First-principles data

formula, system, functional, remark, "core-level C 1s binding-energy shift (relative to C bonded to H, N and C in gaseous pyrrole) [eV]", "initial-state part of the C 1s shift (relative to C bonded to H, N and C in gaseous pyrrole) [eV]", "final-state (screening) part of the C 1s shift (relative to C bonded to H, N and C in gaseous pyrrole) [eV]"
α-cristobalite SiO2(101) slab with single (Q3) silanols at a coverage of 4.9 nm⁻², "C atom (in a molecule with no bond to the surface; bonded to H, N and C; one of 2 alike) of intact adsorbed pyrrole, at a coverage of 0.61/nm²", r2SCAN ΔSCF on r2SCAN+rVV10 geometries, not checked against measurements, -0.13, 0.56, -0.69